Calculated properties

compound & symmetry & case & functional & remark & result \\
\hline
wurtzite AlN & P63mc & B on Al's site next to B on Al's site, charge -1, spin 1/2, about C1 symmetry, nucleus: Al with 4 N at 1.89 to 1.94 Å, 2.47 Å from the atom with the most spin & DD-PBE0 on HSE06 geometries & this charge is never the stable one & ²⁷Al CQ -2.06 MHz; local spin population from Voronoi analysis 0.073 electrons \\
α-Al2O3 & - & cobalt substitutional on aluminum, charge -2, spin 1, about C3 symmetry, nucleus: Al with 6 O at 1.77 to 2.02 Å, 3.18 Å from the atom with the most spin, mean of 3 alike & HSE & - & ²⁷Al CQ -6.26 MHz; ηQ 0.45; local spin population from Voronoi analysis 0.000 electrons \\